First-principles data

Within r2SCAN, orthorhombic CuZn(CN)₃ (space group Ima2) is found to have a static dielectric constant κ of 3.
Within r2SCAN, rhombohedral La₄As₃Te (space group R-3m) is found to have a D_calc of 6.11 g/cc, a decomposition energy (negative if stable) of 1 meV per atom, a cohesive energy Ec of 5.21 eV/atom and a DOS at EF of 0.28 per eV per atom.